Calculated properties

Mg2PbSiPAs3 (P1)
functional: HSE06
formation energy from the elements: -0.32 eV per atom

strontium hafnium oxide (SrHfO$_{3}$) (No. 167)
functional: HSE06
volume: 13.7 Å^3/atom